DFT results

Ti$_4$Nb$_3$Mo$_4$ (space group #12) by DFT (r2SCAN) => reflectance (450 nm) 55 %, reflectance (550 nm) 57 %, reflectance (633 nm) 61 %, reflectance (650 nm) 62 %
V$_5$Ge (space group #65) by DFT (r2SCAN) => states at the Fermi level per eV per atom of its element (V 3d) 0.91, states at the Fermi level per eV per atom of its element (Ge 4s) 0.026, states at the Fermi level per eV per atom of its element (Ge 4p) 0.12
C$_6$H$_5$BrN$_2$O (space group #14) by hybrid DFT (HSE06) => theoretical least direct gap 4.33 eV, theoretical band gap with spin-orbit coupling 4.32 eV
C$_{12}$H$_{12}$O$_6$P$_2$ (space group #14) by r2SCAN+rVV10 => field gradient Vzz (P) -3.18 ×10²¹ V/m², field gradient's asymmetry (P) 0.79
Zn$_4$Ta$_2$O$_9$ (space group #60) by r2SCAN with spin–orbit coupling => valence spin splitting 0.00 meV, valence spin splitting coefficient α 0.00 eV Å, conduction spin splitting 0.00 meV, conduction spin splitting coefficient α 0.00 eV Å
Ag2NiCl4 (space group Cmmm) by r2SCAN+U => energy above hull 22 meV/atom, density 4.29 g/cm³
Ag$_3$NbI$_2$F$_6$ (space group #12) by DFT (r2SCAN) => mean Bader charge (Ag) 0.50 e, mean Bader charge (Nb) 3.15 e, mean Bader charge (I) -0.24 e, mean Bader charge (F) -0.69 e
LiOH·H$_2$O (space group #12) by r2SCAN+rVV10 shifted to the HSE06 gap => refractive index at long wavelengths 1.49, electronic permittivity 2.21, refractive index at 589 nm 1.50, birefringence at long wavelengths 0.059, birefringence at 589 nm 0.062, Abbe number 77 [expt.: refractive index 1.46 (monoclinic, at 589 nm, least principal value, 298 K)]
SrCoN (space group Pnma) by DFT (r2SCAN) => site moments (Co) 1.53 μB, site moments (N) 0.20 μB
C$_7$H$_4$N$_2$F$_2$ (space group #2) by r2SCAN+rVV10 shifted to the HSE06 gap => refractive index at 589 nm (at 31° from a) 1.46, refractive index at 589 nm (at 24° from b) 1.77, refractive index at 589 nm (at 27° from c) 1.96
CuGaAl$_2$ (space group #63) by DFT (r2SCAN) => resistivity times mean free path along worst axis 10.6 ×10⁻¹⁶ Ω m²
NbFe8Al3 (space group P3m1) by DFT (r2SCAN) => field gradient Vzz (Nb) -1.10 ×10²¹ V/m², field gradient's asymmetry (Nb) 0.00, quadrupole coupling size (Nb) 8.54 MHz, highest NQR line (Nb) 1.42 MHz
Pd4SnSb (space group C2/m), 119Sn Mössbauer spectrum by DFT (r2SCAN) => isomer shift against CaSnO3 or SnO2 (Sn) 1.86 mm/s, quadrupole splitting (Sn) -1.86 mm/s, field gradient Vzz (Sn) 21.0 ×10²¹ V/m², field gradient's asymmetry (Sn) 0.64
Ba8PdAg2Au (space group P2/m) by DFT (r2SCAN) => field gradient Vzz (Pd) 1.10 ×10²¹ V/m², field gradient's asymmetry (Pd) 0.95, quadrupole coupling size (Pd) 17.5 MHz, highest NQR line (Pd) 4.66 MHz, field gradient Vzz (Ag) -1.66 ×10²¹ V/m², field gradient's asymmetry (Ag) 0.98
Mg$_2$PtO$_4$ (space group #74) by DFT (r2SCAN) => electrons per atom (filled shells, Pt 5d) 7.6, band centre from the valence band top (filled shells, Pt 5d) -4.00 eV, electrons per atom (filled shells, O 2p) 5.2, band centre from the valence band top (filled shells, O 2p) -3.66 eV
V$_2$Au$_3$ (space group #129) by DFT (r2SCAN) => permittivity at 633 nm (ε1) 8.3, permittivity at 633 nm (ε2) 20
alpha-LiAlH$_4$ by DFT (r2SCAN) => electrons per atom (filled shells, Al 3p) 1.7, band centre from the valence band top (filled shells, Al 3p) -1.67 eV, electrons per atom (filled shells, H 1s) 1.3, band centre from the valence band top (filled shells, H 1s) -1.97 eV
Tl$_2$PbCuF$_6$ (space group #2) by r2SCAN+U => nearest neighbours (Cu–F) 1.92 Å, nearest neighbours (Pb–F) 2.43 Å, nearest neighbours (Tl–F) 2.67 Å
Pt$_2$BiTe (space group #164) by r2SCAN+rVV10 => mean Bader charge (Pt) -0.53 e, mean Bader charge (Bi) 0.81 e, mean Bader charge (Te) 0.25 e
VMo$_2$ (space group #12) by DFT (r2SCAN) => reflectance (450 nm) 57 %, reflectance (550 nm) 59 %, reflectance (633 nm) 59 %, reflectance (650 nm) 60 %
hexagonal La$_2$O$_2$S (space group #164) by DFT (r2SCAN) => bulk over shear modulus 1.98, longitudinal sound speed 5.53 km/s, transverse sound speed 3.04 km/s, mean sound speed 3.38 km/s, Debye temperature 372 K, minimum lattice thermal conductivity 0.88 W/(m K)
Ti$_4$VN (space group #36) by DFT (r2SCAN) => nearest neighbours (Ti–N) 2.00 Å, nearest neighbours (Ti–V) 2.64 Å
ZrSi$_2$O$_6$ (space group #15) by DFT (r2SCAN) => electrons per atom (filled shells, Zr 4d) 1.7, band centre from the valence band top (filled shells, Zr 4d) -3.15 eV, electrons per atom (filled shells, Si 3p) 0.9, band centre from the valence band top (filled shells, Si 3p) -4.14 eV, electrons per atom (filled shells, O 2p) 5.1, band centre from the valence band top (filled shells, O 2p) -2.35 eV
Hf2CoIrSb2 (space group Pm) by r2SCAN with spin–orbit coupling => valence spin splitting 0.00 meV, valence spin splitting coefficient α 0.07 eV Å, conduction spin splitting 12 meV, conduction spin splitting coefficient α 0.14 eV Å
W$_3$MoTe$_4$Se$_4$ (space group #156) by r2SCAN+rVV10 => distance to the next valence band 0.15 eV
K$_3$Hg$_2$Cl$_2$F$_5$ (space group #139) by r2SCAN shifted to the HSE06 gap => refractive index at 589 nm (across c) 1.64, refractive index at 589 nm (along c) 1.72
BaTaO$_2$N (space group #123) by DFT (r2SCAN) => distance to the next valence band 0.20 eV
CsSnH (space group P21/m) by r2SCAN+rVV10 => electron mass (along b) 0.085 m_e, electron mass (at 8° from [101]) 0.74 m_e, electron mass (at 10° from [10−1]) 2.4 m_e
Sc$_8$IrSn$_2$ (space group #12) by DFT (r2SCAN) => resistivity times mean free path along worst axis 56.3 ×10⁻¹⁶ Ω m²
V$_4$As$_2$N (space group #55) by DFT (r2SCAN) => plasma frequency 2.66 eV, rms Fermi velocity 2.34 ×10⁵ m/s, resistivity times mean free path 17.7 ×10⁻¹⁶ Ω m², lowest plasma frequency 2.45 eV, highest plasma frequency 2.95 eV, resistivity times mean free path along best axis 15.6 ×10⁻¹⁶ Ω m²
BaLaBS$_4$ (space group #11) by DFT (r2SCAN) => elastic constant (C46) -3.8 GPa
Nd$_2$SiO$_4$Se (space group #57) by DFT (r2SCAN) => shear modulus 59.0 GPa, Young's modulus 150 GPa, Poisson ratio 0.27, density 6.18 g/cm³, hydrostatic bulk modulus 111 GPa, universal anisotropy index 0.10 [expt.: density 6.246 g/cm³ (orthorhombic, 111 K, X-ray density)]